With ωB97X-D3(BJ), we obtain for gaseous CuHCl⁻ (singlet, anion of: chlorohydridocopper) a Cu-H distance of 1.534 Å, a Cu-Cl distance of 2.185 Å and a Cl-Cu-H angle of 180 degrees.
Calculations on gaseous CuH(hfac) (name: (hexafluoroacetylacetonato)hydridocopper) with ωB97X-D3(BJ) yield a Cu-H distance (center to ligand) of 1.488 Å, a shortest Cu-O distance (center to ligand) of 1.917 Å, a longest Cu-O distance (center to ligand) of 1.955 Å, a smallest H-Cu-O angle of 101 degrees, a largest H-Cu-O angle of 164 degrees and a O-Cu-O angle of 95 degrees.
Calculations on the gas-phase ligand-exchange reaction CuCl + SiH<sub>2</sub>Cl<sub>2</sub> → CuH + SiHCl<sub>3</sub> with ωB97X-D3(BJ) yield a Cu-H distance (new bond in the first product) of 1.49 Å, a Cu-H Mayer bond order (new bond in the first product) of 1.02, a Hirshfeld charge on the Cu in the first product of 0.20 e, a Si-Cl distance (new bond in the second product) of 2.03 Å, a Si-Cl Mayer bond order (new bond in the second product) of 1.22 and a Hirshfeld charge on the Si in the second product of 0.35 e.
With ωB97X-D3(BJ), we obtain for gaseous CuH(vtms) (name: hydrido(vinyltrimethylsilane)copper) a Cu-H distance (center to ligand) of 1.531 Å, a shortest Cu-C distance (center to ligand) of 2.101 Å, a longest Cu-C distance (center to ligand) of 2.126 Å and a H-Cu-vtms angle of 179 degrees.
With ωB97X-D3(BJ), we obtain for the gas-phase ligand-exchange reaction CuI + AlH<sub>3</sub> → CuH + AlH<sub>2</sub>I a Cu-H distance (new bond in the first product) of 1.49 Å, a Cu-H Mayer bond order (new bond in the first product) of 1.02, a Hirshfeld charge on the Cu in the first product of 0.20 e, a Al-I distance (new bond in the second product) of 2.45 Å, a Al-I Mayer bond order (new bond in the second product) of 1.20 and a Hirshfeld charge on the Al in the second product of 0.46 e.